r²SCANh predicts that Li2GeO3 [Cmc2_1] (remark: the highest of several in any direction) has a LO phonon at Γ of 919 cm⁻¹.